Calculated properties

Compound, Symmetry, Theory, Electron-phonon resistivity at 300 K [uOhm cm]
Ta2MoZn, P4/mmm, r2SCAN meta-GGA, 17.5